Computed values

1. parkerite-type Bi₂Ni₃Se₂, r2SCAN-relaxed structure, c < b < a: HSE06 + Boltzmann transport with a constant mean free path (remark: the same calculation in r2SCAN missed its lab check) 295 K Hall concentration (unsigned, from the mean Hall coefficient) 3.05 ×10²² cm⁻³, Hall mobility at 295 K divided by the mean free path in nm 0.916 cm2/V·s
2. cubic Laves phase Rh₂Y, r2SCAN-optimized geometry: LAK + Boltzmann transport with a constant mean free path (remark: the same calculation in r2SCAN missed its lab check) 295 K Hall concentration (unsigned, from the mean Hall coefficient) 2.71 ×10²² cm⁻³, Hall mobility at 295 K divided by the mean free path in nm 1.43 cm2/V·s
3. alpha-V₃S, r2SCAN-optimized geometry: r2SCAN + Boltzmann transport with a constant mean free path (remark: this method missed its lab check; the bands' parts of the mean Hall coefficient nearly cancel, so unequal scattering could change even its sign) 295 K Hall concentration (unsigned, from the mean Hall coefficient) 4.24 ×10²² cm⁻³, Hall mobility at 295 K divided by the mean free path in nm 0.694 cm2/V·s
4. Ni₂CaGe₂ in #139, r2SCAN-optimized geometry: LAK + Boltzmann transport with a constant mean free path (remark: the same calculation in r2SCAN missed its lab check) 295 K Hall concentration (unsigned, from the mean Hall coefficient) 13.2 ×10²² cm⁻³, Hall mobility at 295 K divided by the mean free path in nm 0.483 cm2/V·s
5. SnPd₂Li in #225, r2SCAN-optimized geometry: PBEsol + Boltzmann transport with a constant mean free path (remark: the same calculation in r2SCAN missed its lab check; the lattice has imaginary phonons at 295 K in one or more functionals) 295 K Hall concentration (unsigned, from the mean Hall coefficient) 124 ×10²² cm⁻³, Hall mobility at 295 K divided by the mean free path in nm 0.0609 cm2/V·s
6. Heusler Pd2HfAl in Fm-3m, r2SCAN structure: HSE06 + Boltzmann transport with a constant mean free path (remark: the same calculation in r2SCAN missed its lab check; the lattice has imaginary phonons at 295 K in one or more functionals) 295 K Hall concentration (unsigned, from the mean Hall coefficient) 64.6 ×10²² cm⁻³, Hall mobility at 295 K divided by the mean free path in nm 0.0829 cm2/V·s
7. Rh2Ga9 in P21/c, r2SCAN structure, axes b < a < c: PBEsol + Boltzmann transport with a constant mean free path (remark: the same calculation in r2SCAN missed its lab check) 295 K Hall concentration (unsigned, from the mean Hall coefficient) 5.26 ×10²² cm⁻³, Hall mobility at 295 K divided by the mean free path in nm 0.473 cm2/V·s
8. Ga₂V₃N in #213, r2SCAN-optimized geometry: LAK + Boltzmann transport with a constant mean free path (remark: the same calculation in r2SCAN missed its lab check; a lower, magnetic state may exist; the mean Hall coefficient's sign depends on the scattering that is assumed) 295 K Hall concentration (unsigned, from the mean Hall coefficient) 23.0 ×10²² cm⁻³, Hall mobility at 295 K divided by the mean free path in nm 0.0590 cm2/V·s
9. C49 ZrSi₂, crystal structure from r2SCAN, cell edges c, a, b in order of increasing length: r2SCAN + Boltzmann transport with a constant mean free path (remark: this method missed its lab check; so anisotropic that a polycrystal's value can lie far from the mean) 295 K Hall concentration (unsigned, from the mean Hall coefficient) 0.428 ×10²² cm⁻³, Hall mobility at 295 K divided by the mean free path in nm 6.03 cm2/V·s
10. Zr₂CuS₄ in #227, r2SCAN-optimized geometry: r2SCAN + spin-orbit coupling + Boltzmann transport with a constant mean free path (remark: the same calculation in r2SCAN missed its lab check) 295 K Hall concentration (unsigned, from the mean Hall coefficient) 0.763 ×10²² cm⁻³, Hall mobility at 295 K divided by the mean free path in nm 3.71 cm2/V·s
11. LiIrB in Fddd, r2SCAN structure, axes a < b < c: LAK + Boltzmann transport with a constant mean free path (remark: the same calculation in r2SCAN missed its lab check) 295 K Hall concentration (unsigned, from the mean Hall coefficient) 1.74 ×10²² cm⁻³, Hall mobility at 295 K divided by the mean free path in nm 0.648 cm2/V·s
12. gamma''-NbNi3 in I4/mmm, r2SCAN structure: LAK + Boltzmann transport with a constant mean free path (remark: the same calculation in r2SCAN missed its lab check) 295 K Hall concentration (unsigned, from the mean Hall coefficient) 6.45 ×10²² cm⁻³, Hall mobility at 295 K divided by the mean free path in nm 0.722 cm2/V·s
13. hexagonal Cu₃P, r2SCAN-optimized geometry: HSE06 + Boltzmann transport with a constant mean free path (remark: the same calculation in r2SCAN missed its lab check) 295 K Hall concentration (unsigned, from the mean Hall coefficient) 0.0818 ×10²² cm⁻³, Hall mobility at 295 K divided by the mean free path in nm 9.01 cm2/V·s
14. L12 ZrAl₃, r2SCAN-optimized geometry: PBEsol + Boltzmann transport with a constant mean free path (remark: the same calculation in r2SCAN missed its lab check) 295 K Hall concentration (unsigned, from the mean Hall coefficient) 2.58 ×10²² cm⁻³, Hall mobility at 295 K divided by the mean free path in nm 2.53 cm2/V·s
15. NiTiGe in #62, r2SCAN-optimized geometry with lattice parameters b < a < c: HSE06 + Boltzmann transport with a constant mean free path (remark: the same calculation in r2SCAN missed its lab check; its Fermi surface is small, so slight doping could change this greatly; so anisotropic that a polycrystal's value can lie far from the mean) 295 K Hall concentration (unsigned, from the mean Hall coefficient) 0.231 ×10²² cm⁻³, Hall mobility at 295 K divided by the mean free path in nm 1.69 cm2/V·s
16. Ti2Cd in I4/mmm, r2SCAN structure: PBEsol + Boltzmann transport with a constant mean free path (remark: the same calculation in r2SCAN missed its lab check) 295 K Hall concentration (unsigned, from the mean Hall coefficient) 2.29 ×10²² cm⁻³, Hall mobility at 295 K divided by the mean free path in nm 1.52 cm2/V·s